Calculations on He migration by the interstitial mechanism in TiAl (P4/mmm) with DFT-r2SCAN (remark: not checked against measurements; run without spin, though r2SCAN would give the crystal moments) yield a migration barrier for 3D diffusion without ZPE correction of 0.29 eV and an activation barrier for 3D migration including zero-point vibrational energy of 0.26 eV.
With r²SCAN+rVV10 on rescaled r²SCAN geometries, we obtain for interstitial B (B_i) diffusion in niobium carbide NbC (Fm-3m, #225) (remark: not checked against measurements) a migration barrier for 3D diffusion without ZPE correction of 1.26 eV and a migration energy E_m for three-dimensional diffusion including r2SCAN ZPE of 1.25 eV.
Calculations on interstitial He (He_i) diffusion in Ir-Al compound IrAl (Pm-3m, #221) with r²SCAN+rVV10 on rescaled r²SCAN geometries (remark: not checked against measurements; the real crystal is probably full of vacancies, unlike this ideal one) yield a migration barrier for 3D diffusion without ZPE correction of 0.94 eV and a migration energy E_m for three-dimensional diffusion including r2SCAN ZPE of 0.88 eV.
Calculations on interstitial N (N_i) diffusion in Ni-Al compound Ni3Al (Pm-3m, #221) with RPBE on rescaled r²SCAN geometries (remark: not checked against measurements; run without spin, though r2SCAN would give the crystal moments) yield a migration barrier for 3D diffusion without ZPE correction of 2.08 eV and a migration energy E_m for three-dimensional diffusion including r2SCAN ZPE of 2.05 eV.
With RPBE on rescaled r²SCAN geometries, we obtain for interstitial S (S_i) diffusion in molybdenum silicide Mo3Si (Pm-3n, #223) (remark: not checked against measurements) a migration barrier for 3D diffusion without ZPE correction of 0.36 eV and a migration energy E_m for three-dimensional diffusion including r2SCAN ZPE of 0.34 eV.
With DFT-r2SCAN, we obtain for interstitial S (S_i) diffusion in Ti (P6_3/mmc, #194) (remark: not checked against measurements) a migration barrier for 3D diffusion without ZPE correction of 1.54 eV and an activation barrier for 3D migration including zero-point vibrational energy of 1.52 eV.
With PBEsol on rescaled r²SCAN geometries, we obtain for Br migration by the interstitial mechanism in Ti2N (P42/mnm) (remark: not checked against measurements; the small cell strains the saddle, raising its energy) a migration barrier for 3D diffusion without ZPE correction of 2.49 eV and a migration energy E_m for three-dimensional diffusion including r2SCAN ZPE of 2.48 eV.
With RPBE on rescaled r²SCAN geometries, we obtain for P migration by the interstitial mechanism in CoSi2 (Fm-3m) (at rest P takes a site of Co and pushes that atom out) (remark: not checked against measurements; reaching this path from the most stable site may cost more) a migration barrier for 3D diffusion without ZPE correction of 2.49 eV and a migration energy E_m for three-dimensional diffusion including r2SCAN ZPE of 2.49 eV.
With DFT-r2SCAN, we obtain for interstitial F (F_i) diffusion in tantalum nitride Ta4N3 (I4/mmm, #139) (pathway passes through substitutional F on the N site, with the N atom kicked out) (remark: not checked against measurements) a migration barrier for 3D diffusion without ZPE correction of 2.51 eV and an activation barrier for 3D migration including zero-point vibrational energy of 2.51 eV.
Calculations on Cl migration by the interstitial mechanism in PtAl2 (Fm-3m) (at rest Cl takes a site of Pt and pushes that atom out) with r²SCAN+rVV10 on rescaled r²SCAN geometries (remark: not checked against measurements; the lowest interstitial has a host atom off its site, which may take a high barrier to reach; in the undisturbed crystal it would dissolve less, bind to vacancies much more strongly and perhaps move faster; an unconverged hop may be higher; reaching this path from the most stable site may cost more) yield a migration barrier for 3D diffusion without ZPE correction of 2.33 eV and a migration energy E_m for three-dimensional diffusion including r2SCAN ZPE of 2.34 eV.
Calculations on interstitial N (N_i) diffusion in Ni-Al compound Ni2Al3 (P-3m1, #164) with r²SCAN+rVV10 on rescaled r²SCAN geometries (remark: not checked against measurements; the lowest interstitial has a host atom off its site, which may take a high barrier to reach; in the undisturbed crystal it would dissolve less, bind to vacancies more strongly and perhaps move faster; one hop wasn't confirmed by a DFT saddle, so a barrier may be higher; reaching this path from the most stable site may cost more) yield a migration barrier for 3D diffusion without ZPE correction of 2.09 eV and a migration energy E_m for three-dimensional diffusion including r2SCAN ZPE of 2.08 eV.
With DFT-r2SCAN, we obtain for interstitial Ar (Ar_i) diffusion in hafnium nitride HfN (Fm-3m, #225) (host N pushed off its site and replaced by Ar in the relaxed initial state) (remark: not checked against measurements; the small cell strains the interstitial, raising its energy; the small cell strains the saddle, raising its energy) a migration barrier for 3D diffusion without ZPE correction of 2.18 eV and an activation barrier for 3D migration including zero-point vibrational energy of 2.16 eV.
With PBEsol on rescaled r²SCAN geometries, we obtain for interstitial He (He_i) diffusion in titanium silicide Ti5Si3 (P6_3/mcm, #193) (remark: not checked against measurements) a migration barrier for 3D diffusion without ZPE correction of 2.38 eV and a migration energy E_m for three-dimensional diffusion including r2SCAN ZPE of 2.41 eV.
Calculations on interstitial Br (Br_i) diffusion in Pd (Fm-3m, #225) with RPBE on rescaled r²SCAN geometries (remark: not checked against measurements; run without spin, though r2SCAN would give the crystal moments; the small cell strains the interstitial, raising its energy; the small cell strains the saddle, raising its energy; the barrier differs much at the rougher settings that chose the path) yield a migration barrier for 3D diffusion without ZPE correction of 0.38 eV and a migration energy E_m for three-dimensional diffusion including r2SCAN ZPE of 0.37 eV.
With r²SCAN+rVV10 on rescaled r²SCAN geometries, we obtain for interstitial H (H_i) diffusion in molybdenum silicide MoSi2 (I4/mmm, #139) (remark: not checked against measurements) a migration barrier for 3D diffusion without ZPE correction of 0.78 eV and a migration energy E_m for three-dimensional diffusion including r2SCAN ZPE of 0.74 eV.